{"formula": "fcc elemental silver", "case": "copper substitutional (Cu_Ag), on 1 of 27 sublattice sites", "xc": "r²SCAN", "energy of substitution [eV]": 0.42}
{"formula": "triclinic SnSi₂CGe₂", "sg": "P1, no. 1", "case": "aluminum replacing tin (Al_Sn) (next to 2 C and 2 Ge), on 1 of 6 sublattice sites", "xc": "PET-OMAD-S (machine-learned potential)", "energy of substitution [eV]": -0.84}
{"formula": "trigonal Al₃In₃PAs₅", "sg": "P3m1, no. 156", "case": "zinc replacing aluminum (Zn_Al) (site 2 of 3), on 1 of 9 sublattice sites", "xc": "PBE", "remark": "doubtful", "energy of substitution [eV]": 0.86}
{"formula": "tetragonal AlB₂N₃", "sg": "I4̄m2, no. 119", "case": "silicon replacing aluminum (Si_Al), on 1 of 5 sublattice sites", "xc": "PBEsol", "energy of substitution [eV]": 2.06}
{"formula": "TaNbN", "sg": "P31m", "case": "C substituting for N (site 2 of 2), 1 in 9", "xc": "PBE", "energy of substitution [eV]": 0.98}
{"formula": "B1 zinc(II) oxide", "case": "aluminum replacing zinc (Al_Zn), on 1 of 16 sublattice sites", "xc": "PBEsol", "energy of substitution [eV]": -2.45}
{"formula": "trigonal Ge₃As₄", "sg": "P31c, no. 159", "case": "oxygen replacing arsenic (O_As) (site 2 of 4), on 1 of 16 sublattice sites", "xc": "SevenNet-l3i5 (machine-learned potential)", "energy of substitution [eV]": -1.50}
{"formula": "RbKSe3", "sg": "P1", "case": "As substituting for Se (site 2 of 4), 1 in 18", "xc": "LDA", "remark": "doubtful: it includes the strain energy of another functional's geometry", "energy of substitution [eV]": 1.72}
{"formula": "layered hexagonal aluminum nitride", "case": "germanium replacing aluminum (Ge_Al), on 1 of 16 sublattice sites", "xc": "PBE", "remark": "doubtful: it includes the strain energy of another functional's geometry", "energy of substitution [eV]": 4.91}
{"formula": "tetragonal ZnSe (zinc(II) selenide)", "sg": "I4̄m2, no. 119", "case": "phosphorus replacing selenium (P_Se), -1% (001) epitaxial strain, dopant fraction 1/16", "xc": "PBE", "energy of substitution [eV]": 1.79}
{"formula": "orthorhombic B₃As₂Sb", "sg": "Imm2, no. 44", "case": "silicon replacing arsenic (Si_As), on 1 of 10 sublattice sites", "xc": "PBE", "remark": "doubtful: it includes the strain energy of another functional's geometry", "energy of substitution [eV]": 0.38}
{"formula": "hexagonal ordered Ge₀.₂₅Si₀.₇₅", "sg": "P6̄m2, no. 187", "case": "phosphorus replacing silicon (P_Si) (site 1 of 3), on 1 of 24 sublattice sites", "xc": "LDA", "remark": "doubtful: it includes the strain energy of another functional's geometry", "energy of substitution [eV]": 0.12}
{"formula": "tetragonal Cu₂BaSe₂", "sg": "I4/mmm, no. 139", "case": "chlorine replacing selenium (Cl_Se), on 1 of 10 sublattice sites", "xc": "PBE+D3", "remark": "doubtful: it includes the strain energy of another functional's geometry", "energy of substitution [eV]": 0.41}
{"formula": "orthorhombic ordered W₀.₇₅Mo₀.₂₅Si₂", "sg": "Pmmm, no. 47", "case": "nickel replacing silicon (Ni_Si) (next to 1 Mo, 5 Si and 4 W), on 1 of 16 sublattice sites", "xc": "PET-OMat-S (machine-learned potential)", "energy of substitution [eV]": 1.34}
{"formula": "ilmenite-type lithium metaarsenate", "case": "tin replacing arsenic (Sn_As), on 1 of 8 sublattice sites", "xc": "PBEsol", "remark": "doubtful: it includes the strain energy of another functional's geometry", "energy of substitution [eV]": 1.14}
{"formula": "cubic Ti₄C₃N", "sg": "Pm3̄m, no. 221", "case": "bismuth replacing titanium (Bi_Ti) (next to 4 C and 2 N), on 1 of 16 sublattice sites", "xc": "PBEsol", "energy of substitution [eV]": 9.09}